DFT results

B3LYP-D4/C-PCM predicts that the aqueous cleavage of the Si-F bond of Si(SiH3)3-F (a cluster model of silicon after a halogen's etch) by HO2⁻ (keeping its O-O bond) (associative pathway, 3 additional explicit waters, etchant concentration 1 mol/L) (remark: this method missed its lab check; another of the molecules may react from a side branch more easily) has a Gibbs energy rise at 25 °C (between the two points that set ωB97M-V's barrier) of 28.1 kJ/mol.
r2SCAN+rVV10 predicts that Pca2_1 ZrO₂:Ca with 3.12% Ca on the cation sublattice and 1.56% compensating plus 3.12% uncompensated V_O on the O sublattice (zero stress, one Zr₃₁CaO₆₁ special quasirandom structure (SQS)) has a mean polar displacement of the anions from their fluorite sites of 0.276 Å.
r²SCAN gives beryllium-doped cubic BN (space group F-43m), 3.12% B-site substitution, 2.7×10²¹ cm⁻³ (periodically repeated neutral dopants, lattice constants fixed at the undoped r2SCAN values, no SOC) (remark: not checked against measurements) a Fermi level below the valence band edge of 0.287 eV and a Fermi level below the conduction band edge of 5.250 eV.
GGA-PBEsol predicts that the band of the up-and-down vibration of H bonded to three Rh (one mode per cell) at the reacting site before the step C5H5* + H* → CpH (earlier: CpH dissociates at a bond to H) on bare (111)-oriented Rh (1.0 nm² supercell) (remark: not checked against measurements) has an infrared intensity (per cell, field normal to the surface) of 0.2 km/mol.
HSE06 on r2SCAN+rVV10 geometries gives Mg/Mo co-substituted GaN in the layered hexagonal phase, kept flat, with cation-site fractions of 12.5% and 4.17%, respectively (zero stress, one Ga₄₀Mg₆Mo₂N₄₈ special quasirandom structure (SQS)) (remark: not checked against measurements) an energy relative to the wurtzite phase of 336.6 meV per formula unit.
harmonic transition-state theory on r2SCAN+rVV10//rev-vdW-DF2 predicts that the SiH₃F* → SiH₃* + F* step on ZrSi₂(021) with Si termination and axes c < a < b (remark: the same calculation in rev-vdW-DF2 missed its lab check on barriers; DFT didn't follow the whole path) has a log10 of the forward rate constant in s⁻¹ (200 °C) of 7.0, a log10 of the forward rate constant in s⁻¹ (300 °C) of 7.8, a log10 of the forward rate constant in s⁻¹ (400 °C) of 8.4, a log10 of the backward rate constant in s⁻¹ (300 °C, per site at unit coverages) of -2.1 and a log10 of the reaction probability per collision from the gas (300 °C) of -3.8.
r2SCAN with semicore states gives an O atom (bonded to 3 In and 1 Zn at 2.04 to 2.41 Å) in non-crystalline In-Zn oxide of metal composition In:Zn = 2:1 (undefected host, quenched structure no. 4) (remark: such values missed their lab check; a learned potential made the glass) a quadrupole coupling C_Q of ¹⁷O of 4.32 MHz.
HSE predicts that an O atom (bonded to 3 Hf at 2.04 to 2.14 Å; 2.1 Å from the defect's centre; 4.3 Å into the amorphous Hf0.5Zr0.5O2 from the interface) at interstitial H (charge +2; spin moment 1 μB; 5.0 Å into the amorphous Hf0.5Zr0.5O2 from the interface) in a stack of amorphous Hf0.5Zr0.5O2 on amorphous SiO2 (remark: one small model of the interface) has an intrinsic-atomic-orbital (IAO) charge of O (ground state) of -0.76 e.